{"formula": "GaAlBN3", "sg": "Imm2", "xc": "HSEsol", "volume [Å³ per atom]": 8.9}